Calculated properties

A neutral P-on-Se antisite (P_Se) in Mg4P2Se [P4/mmm] (28-site supercell, all Δμ = 0 relative to the elemental phases) was studied in GGA-PBE, where its E_form equals 1.71 eV.

Within GGA-PBEsol, a neutral Al-on-Ga antisite in InGaAl2N4 [Cm] (32-atom cell, from the pure elements) is found to have an E_form of -1.79 eV.